First-principles data

MnCu2Al Heusler alloy [Fm-3m] by HISS -> calculated electronic band gap 0.0 eV; vs experiment: band gap = 0 eV (Heusler, metallic, no gap)